| formula | symmetry | system | method | remark | result | experimental value |
|---|---|---|---|---|---|---|
| tetragonal CaGa$_2$SiN$_4$ | I$\bar{4}$2m | 6 GPa | DFT (PBEsol) | doubtful: two programs disagree under PBEsol | optical anisotropy Δn (n$_e$ − n$_o$) -0.066 | - |
| trigonal MgAu$_2$AgAl$_2$ | P$\bar{3}$m1 | - | OFR2 | - | enthalpy of formation -0.37 eV/atom | - |
| arsenopyrite-type iridium pernitride | - | +1.2% axial strain in the [010] direction | DFT (PBEsol) | - | strain energy 3.333 meV atom⁻¹; uniaxial tensile stress (negative in compression) 9.702 GPa | - |
| tetragonal AlAgCu$_2$ | P4mm | - | r2SCAN meta-GGA | - | enthalpy of formation -0.06 eV/atom | - |
| orthorhombic WTi$_2$Ru$_5$ | Fmm2 | using the WMo$_2$Ru$_5$ cell parameters | r2SCAN meta-GGA | - | density of states N(E) averaged over approximately E$_F$ ± 0.2 eV 1.037 states/eV per atom | - |
| hexagonal AuCu$_6$Ge | P$\bar{6}$m2 | - | r²SCAN-L | doubtful: it includes the strain energy of another functional's geometry | enthalpy of formation 0.02 eV/atom | - |
| trigonal TiNb$_2$Au$_9$ | P$\bar{3}$m1 | - | DFT (PBEsol) | - | spin polarisation near the Fermi level 18.91 % | - |
| triclinic In$_4$AlGaAs$_4$Sb$_2$ | P1 | - | DFT (PBEsol) | without LO-TO splitting | ω$_{max}$(Γ) 332 cm⁻¹ | - |
| rhombohedral GaOF | R3m | 6 GPa | HSE06+D3 | without LO-TO splitting | ω$_{max}$(Γ) 601 cm⁻¹ | - |
| CaGe3S4 | Pm | +1.2% biaxial strain in the (010) plane | DFT-LDA | doubtful: the cells may differ in a second way, such as a distortion that only some of them made, so their differences needn't come from the stated change | computed direct band gap 0.574 eV | - |
| orthorhombic Ta$_3$In | Cmmm | - | r2SCAN meta-GGA | - | enthalpy of formation 0.05 eV/atom | - |
| GeZr2S3Se3 | P3m1 | - | LAK | doubtful: it includes the strain energy of another functional's geometry | enthalpy of formation -1.12 eV/atom | - |
| orthorhombic W$_2$RhNi | Pmm2 | - | MACE-MPA-0 (machine-learned potential) | without LO-TO splitting | ω$_{max}$(Γ) 193 cm⁻¹ | - |
| tetragonal Pd$_5$Ag$_4$ | I4/mmm | - | r2SCAN meta-GGA | - | volume per atom 15.9 A^3/atom | - |
| wurtzite MgSe | P63mc | -0.75% uniaxial strain along [11-20] | r2SCAN meta-GGA | - | volume per atom 26.1 A^3/atom | - |
| tetragonal AgCuAsO$_4$ | I$\bar{4}$ | - | r2SCAN meta-GGA | - | enthalpy of formation -0.92 eV/atom | - |
| SnSi3 | Pmmn | -0.75% biaxial strain in the (010) plane | PET-OMat-S (machine-learned potential) | - | strain energy 1.300 meV atom⁻¹; average in-plane stress (σ$_{xx}$ + σ$_{yy}$)/2 (tensile > 0) -1.167 GPa | - |
| GaAl4P5 | I-4 | -1.6% biaxial strain in the (001) plane | r2SCAN meta-GGA | - | volume per atom 20.1 A^3/atom | - |
| tetragonal VAg | P4/nmm | 16 GPa | HSE12s | - | volume per atom 14.1 A^3/atom | - |
| tetragonal PdIn$_2$ | I4/mcm | - | HSE06 hybrid DFT | - | computed band-gap energy 0.00 eV | - |
| pyrite-type stannic oxide | Pa$\bar{3}$ | - | r2SCAN meta-GGA | - | computed band-gap energy 1.56 eV | SnO2 (P42/mnm): band gap 3.7 eV (n-type) |
| orthorhombic silicon carbide | Pnnm | 3 GPa | r²SCAN50 | - | computed direct band gap 5.343 eV | SiC (cubic, F-43m) at ambient pressure: smallest direct gap 6.0 eV (300 K) |
| tetragonal AgPbTeF | P4/nmm | 6 GPa | HSE12s | - | computed direct band gap 2.322 eV | - |
| tetragonal W$_4$Ru | I4/mmm | using the W$_4$Ag cell parameters | r2SCAN meta-GGA | - | out-of-plane (c-axis) ρλ product 7.655 10⁻¹⁶ Ω m² | - |
| tetragonal RbLiWO$_4$ | I$\bar{4}$ | - | mTASK | - | electron effective mass m* 4.14 m_0 | - |
| trigonal Pb$_2$CdI$_6$ | P$\bar{3}$1m | (0001) in-plane biaxial strain of -0.75% | rVV10 | without LO-TO splitting | ω$_{max}$(Γ) 116 cm⁻¹ | - |
| tetragonal Fe$_4$Co$_5$ | I4/mmm | - | r2SCAN meta-GGA | doubtful: it relaxed to a cell whose proportions differ from the given one's by over 8% | volume per atom 11.4 A^3/atom | - |
| monoclinic ordered Mg$_{0.5}$Hg$_{0.5}$Te$_{0.5}$Se$_{0.5}$ | Cm | - | DFT (PBEsol) | - | directionally averaged hole effective mass (harmonic mean) 0.179 m_0; Hill-averaged shear modulus G$_H$ 13.53 GPa; VRH Young's modulus 36.72 GPa; max. Γ phonon freq. (computed cell) 275.3 cm⁻¹; mixing enthalpy with respect to Cm MgHgSe$_2$ and Cm MgHgTe$_2$ -10.37 meV atom⁻¹; Hill-averaged Poisson ratio 0.357 | - |
| rhombohedral ordered In$_{0.25}$Ga$_{0.75}$Te$_{0.5}$Se$_{0.5}$ | R3m | - | HSE06+D3(BJ) | - | computed direct band gap 0.828 eV; directionally averaged hole effective mass (harmonic mean) 0.199 m_0; Hill-averaged shear modulus G$_H$ 21.79 GPa; VRH Young's modulus 53.70 GPa; C11 86.17 GPa; C12 23.26 GPa | - |
| hexagonal ordered CuZn$_2$Ge$_{0.5}$Si$_{0.5}$ | P$\bar{6}$m2 | - | r²SCAN+D3(BJ) | - | density of states N(E) averaged over approximately E$_F$ ± 0.2 eV 0.296 states/eV per atom | - |
| monoclinic La$_2$YFe$_3$Si$_6$ | C2/m | applied [100]–[010] shear of +3.38% | HSE06 hybrid DFT | - | density of states N(E) averaged over approximately E$_F$ ± 0.4 eV 0.541 states/eV per atom; strain energy 3.584 meV atom⁻¹; shear stress 1.986 GPa | - |
| monoclinic TiSn$_2$Se$_6$ | C2/m | (001) in-plane biaxial strain of -3% | HSE06 hybrid DFT | doubtful | computed band-gap energy 0.25 eV | - |